1. Ti4Fe2As3 (Amm2): r2SCAN DOS within ~0.2 eV of EF 0.587 states/eV per atom, spin polarisation of the electronic states near the Fermi level -31.14 %, largest on-site spin moment 2.242 Bohr magnetons
2. PdAu2 (R-3m), (10-11) surface, 13.5-Å-thick slab: PBEsol E_surf 1.5 J m-2
3. FeCo2NiSe6 (R3), Mn replacing Co (site 2 of 2), 1 out of 6: SevenNet-0 (machine-learned potential) ΔE_sub -0.1 eV
4. Ta2CuAl5 (P4/mmm), neutral vacancy on the Al sublattice (next to 6 Al, 2 Cu and 4 Ta), 32-atom host supercell, chemical potentials taken from the elemental phases: HSE06 (remark: doubtful: it includes the strain energy of another functional's geometry) formation energy 3.1 eV
5. RhNiPt3 (Cm): PBEsol mean atomic volume 14 Å3/atom
6. TiGa6 (P6_3/mmc), Sc replacing Ti, 1 out of 6: HSE06 ΔE_sub -0.4 eV
7. Ti2ZnN MAX phase, Al replacing Zn, 1 out of 8: PBEsol+DMFT largest screened d-shell local moment in the paramagnetic phase 0.104 Bohr magnetons, largest equal-time local magnetic moment of any d shell 1.574 Bohr magnetons
8. Sc9NbGe6 (P1), middle dopant pair: r2SCAN E_int of the pair (< 0 for attraction) -0.005 eV
9. Tl8Ga (C2/m): PBEsol mean atomic volume 28 Å3/atom
10. Cs2ThI6 (Fm-3m), (111) surface, 20.6-Å-thick slab: r2SCAN valence band maximum below the vacuum level 6.2 eV
11. MnRh4NiGa2 (P4/mmm), Fe substituting for Ni, 1 in 4: PBEsol ΔE_sub -0.5 eV
12. LaTi2Ga4 (I4/mmm), (100) surface, 3.4-Å-thick slab: HSE06 calculated energy gap 0.0 eV